First-principles data

Mg3Al3In2ScO12 in Cm was studied in LAK (remark: doubtful: it includes the strain energy of another functional's geometry), where its E_mix (ref. InAlMgO4 and ScAlMgO4, both R3m) equals 9.261 meV atom⁻¹.